Crystal, Symmetry, Theory, Result
FeCo14Ni, Amm2, r2SCAN, occupation n_3d per Fe atom 6.7; centroid of the occupied Fe 3d PDOS (E_F = 0) -3.18 eV; occupation n_3d per Co atom 7.8; centroid of the occupied Co 3d PDOS (E_F = 0) -2.80 eV; occupation n_3d per Ni atom 8.8; centroid of the occupied Ni 3d PDOS (E_F = 0) -2.48 eV
BBrCl4La4, "C2/m, #12", r2SCAN+rVV10, ΔH_f -1.94 eV/atom
LaNiC, P-1, r2SCAN, maximum ρλ over the transport axes 22.4 ×10⁻¹⁶ Ω m²
Mg5O30Ti13, "Cm, #8", r2SCAN+U, density-of-states mass of conduction electrons 4.8 m_0; electron effective density of states (Nc) at 300 K 2.7e+20 cm^-3; splitting between the lowest CB and the next like-spin CB 0.04 eV; ΔE from CBM to opposite-spin CBM 0.04 eV; hole effective mass 14 m_0; hole DOS mass m_dh 6.3 m_0